## NaCl-type aluminum arsenide, (001) surface, 15.9-Å-thick slab
DFT-PBE results
workfunction: 4.7 eV

## rhombohedral WSiC2 [R3m, No. 160], (11-20) surface, 6.2-Å-thick slab
DFT-PBE results
E_surf: 1.9 J m-2

## hexagonal TiTaSi2 [P-6m2, No. 187], neutral tantalum vacancy, 36-atom supercell
optB88-vdW results
mean density of states in a window of roughly ±0.4 eV centred on EF: 0.554 states/eV per atom

## tetragonal SrFe2As2 (Sr-122) [I4/mmm, No. 139], (101) surface, 7.4-Å-thick slab
DFT-PBEsol results
workfunction: 3.5 eV

## hexagonal TaMoS4 [P-6m2, No. 187], vanadium on the tantalum site, 1 in every 4 substituted
PBE+D3(BJ) results
lattice parameter along the a axis: 3.208 Å
cell parameter along the c axis: 11.98 Å
mean distance between the dopant and its 6 nearest neighbours: 2.381 Å
volumetric strain based on volume per atom: -1.442 %

## triclinic Sn4Ge5Si5 [P1, No. 1], neutral tin antisite on the germanium site (site 3 of 5), 28-atom supercell
DFT (LDA) results
mean density of states in a window of roughly ±0.4 eV centred on EF: 0.053 states/eV per atom

## Na3Sn, (100)-oriented slab, roughly 10 angstroms thick
r2SCAN+D3(BJ)+SOC results
calculated band-gap energy: 0.0 eV

## alpha-LiAlO2 [R-3m]
HSE06@PBE results
calculated widest DOS gap near the Fermi level EF: 8.011 eV
calculated ε(lowest unoccupied) − ε(highest occupied): 8.011 eV

## monoclinic Co2InSb [C2/m, No. 12], (100) surface, 12.1-Å-thick slab
DFT-PBE results
workfunction: 4.0 eV

## orthorhombic Nb3WSi8 [Immm, No. 71], (010) surface, 8.1-Å-thick slab
DFT-PBE results
mean nearest-neighbour distance: 2.545 Å
slab thickness between the outermost nuclei: 6.410 Å
shortest interatomic distance: 2.522 Å

## Ag9In2Sn [P2/m], Cu substituting for Ag (site 4 of 4), 1 in 18
DFT-r2SCAN results
substitution energy E_sub: 0.4 eV

## monoclinic InGaSSe [Pm, No. 6]
r2SCAN+D4 results
remark: doubtful: it includes the strain energy of another functional's geometry
enthalpy of formation: -0.7 eV atom⁻¹

## Rh2CoNiTiAl3 [Amm2]
PET-OMat-S (machine-learned potential) results
cell volume per atom: 13 Å^3/atom

## hexagonal Zr4CdSnC2 [P-6m2, No. 187], lead on the tin site, 1 in every 4 substituted
DFT-PBEsol results
mean density of states in a window of roughly ±0.4 eV centred on EF: 0.474 states/eV per atom

## trigonal KNaTeO3 [P3, No. 143]
DFT-PBEsol results
cell volume per atom: 17 Å^3/atom

## rutile VO2 [P42/mnm]
vdW-DF-cx results
mean density of states in a window of roughly ±0.4 eV centred on EF: 0.545 states/eV per atom
spin polarization ratio near the Fermi energy: 80.92 %
largest atomic spin magnetic moment: 1.013 μB

## trigonal In2NP [P3m1, No. 156]
DFT-PBE results
cell volume per atom: 21 Å^3/atom

## orthorhombic CsSi (cesium monosilicide) [Cmcm, No. 63], (001) surface, 11.7-Å-thick slab
SCAN results
mean density of states in a window of roughly ±0.2 eV centred on EF: 0.270 states/eV per atom

## zinc-blende GaAs [F-43m], neutral As-on-Ga antisite, 54-atom cell
PBEsol+D3(BJ) results
largest atomic spin magnetic moment: 0.013 μB

## trigonal ordered In0.5Ga0.5S [P-3m1, No. 164], two-dimensional (2D) nanosheet, 2-layer slab
PBEsol+D3(BJ) results
EA: 4.3 eV

## monoclinic Cd4SnSiO8 [C2/m, No. 12]
SevenNet-0 (machine-learned potential) results
transverse sound velocity vt of the polycrystalline aggregate: 2.465 km/s
Debye temperature ΘD from the average sound velocity: 346.9 K

## monoclinic Ta2NbVN4 [Cm, No. 8], neutral tantalum vacancy (site 1 of 2), 24-atom supercell, referenced to the pure elements
MACE-MPA-0 (machine-learned potential) results
energy of formation: 2.0 eV

## Ta [Im-3m], (110) surface, 9.3 Å film
DFT-PBEsol results
mean density of states in a window of roughly ±0.2 eV centred on EF: 1.280 states/eV per atom

## Sc2InAl3Mg3O12 [Cm]
SevenNet-0 (machine-learned potential) results
G_VRH: 64.18 GPa
aggregate Young's modulus Y (VRH): 169.2 GPa
highest zone-center phonon frequency of the computed cell: 683.8 cm^-1
E_mix (ref. InAlMgO4 and ScAlMgO4, both R3m): 6.601 meV per atom
ν (Hill average): 0.318
isotropic aggregate VP: 7.886 km/s